DFT results

a (010)-oriented monoclinic caesium hydrogen sulfate surface (terminated by a half layer of O over O, from the bulk band edges) was studied in HSE06, where its CBM depth below vacuum equals 0.9 eV.
A Li-for-Mg substitution (Li_Mg) in B3 magnesium selenide was studied in DD-RSH-CAM (remark: further charges may be stable), where its trap level Et − Ev (+1/0) equals 1.18 eV, its trap depth Ec − Et (+1/0) equals 3.44 eV, its trap level Et − Ev (0/-1) equals 1.26 eV and its trap depth Ec − Et (0/-1) equals 3.36 eV.